| Formula | Symmetry | Case | Method | Remark | Surface energy σ [J/m²] |
|---|---|---|---|---|---|
| Hf3OSi | Cmcm | (130) facet | r2SCAN+rVV10 | - | 1.85 |
| La4Ni2Ru | I-42d | (110) facet, spin-paired calculation | r2SCAN meta-GGA | - | 0.76 |
| HfO5Te | C2/c | (110) facet | r2SCAN meta-GGA | may be polar | 1.40 |
| O4Ru | P-43n | (311) facet | r2SCAN meta-GGA | - | 0.07 |
| Cs12Hg12InSb11Se36 | Cm | (110) facet | r2SCAN meta-GGA | perhaps lowered by a distortion | 0.20 |
| PSc2Te | R-3m | (10-14) facet | r2SCAN meta-GGA | - | 0.61 |
| marcasite-type RuTe2 | Pnnm | (101) surface | r2SCAN meta-GGA | - | 0.74 |
| La3O6Y | R-3 | (0001) facet | r2SCAN meta-GGA | - | 1.04 |
| Al7B16Bi8NiO48 | C2 | (100) facet | r2SCAN meta-GGA | perhaps lowered by a distortion | 0.94 |
| Hg7AuIn32Se24 | P1 | (101) surface | r2SCAN+rVV10 | - | 0.44 |
| CaZn | Cmcm | (010) facet | r2SCAN meta-GGA | - | 0.51 |
| Mn2O5Sc | Cmcm | (100) facet | r2SCAN meta-GGA | - | 0.80 |
| 1T'-TaTe2 | - | (20-1) facet | vdW-DF3-opt2 | - | 0.24 |
| RbNdS2 | R-3m | (10-17) surface | r2SCAN meta-GGA | - | 0.45 |
| As3Y4 | I-43d | (332) facet | r2SCAN+D4 | - | 1.23 |
| Heusler GaNbNi2 | - | (331) facet, spin-paired calculation | r2SCAN+rVV10 | - | 2.35 |
| NiRhSb6 | C2/m | (010) facet, spin-paired calculation | r2SCAN+rVV10 | - | 0.83 |
| Al2O4Sr | P2_1/c | (110) facet | r2SCAN meta-GGA | - | 1.46 |
| Pt2Ta | Immm | (015) facet | r2SCAN meta-GGA | - | 2.52 |
| Cd2O4Ti | Pbam | (010) facet | r2SCAN meta-GGA | - | 1.11 |
| Nb2Pt | P42/mnm | (101) surface | r2SCAN meta-GGA | - | 2.52 |
| KLi2BN2 | I4/mmm | (112) surface | r2SCAN meta-GGA | - | 0.57 |
| BeCu2SnTe4 | I-4 | (110) facet | r2SCAN+rVV10 | may be polar | 0.56 |
| CdHg7S16Zn8 | P1 | (2-15) facet | r2SCAN meta-GGA | - | 0.32 |